DFT results

GGA-PBEsol predicts that the (10-10) surface of GaSc2N3 (space group P-3m1) (10.9 Å film) (remark: doubtful: it includes the strain energy of another functional's geometry) has a surface energy γ of 2.78 J m⁻².